PBEsol predicts that HfO2: monoclinic HfO2 with 1 Ti added, and 1 Hf and 1 O removed, structure 3d77a7 has an energy relative to the starting structure of -0.42 eV.
PBEsol predicts that Si: the Si(001) surface with 1 Cl, 1 P, 1 Si and 2 H added, structure 012ee7 has an energy relative to the starting structure of -0.35 eV.
PBEsol predicts that C: diamond with 1 B and 1 S added, and 4 C removed, structure 3f6c4f has an energy relative to the starting structure of 0.24 eV.
PBEsol gives SiO2: α-quartz with 1 B added, and 1 O and 1 Si removed, in charge state −1, structure 38d4db an energy relative to the starting structure of -4.01 eV.
PBEsol gives CdTe: CdTe with 1 In and 1 P added, and 1 Cd and 2 Te removed, in charge state −2, structure 77a8cb an energy relative to the starting structure of 0.29 eV.
PBEsol predicts that GaN: GaN with 1 C, 1 Si and 2 H added, and 1 Ga removed, in charge state +2, structure fa6757 has an energy relative to the starting structure of -0.13 eV.
PBEsol predicts that MoS2: monolayer MoS2 with 2 C and 2 H added, and 2 S removed, structure d334e3 has an energy relative to the starting structure of 1.49 eV.
r2SCAN gives SiC: 4H-SiC with 1 Al and 2 C added, and 2 Si removed, in charge state −1, structure e191fc an energy relative to the starting structure of -5.26 eV.
PBEsol gives Ge: germanium with 3 O added, structure 6ac2f8 an energy relative to the starting structure of -4.47 eV.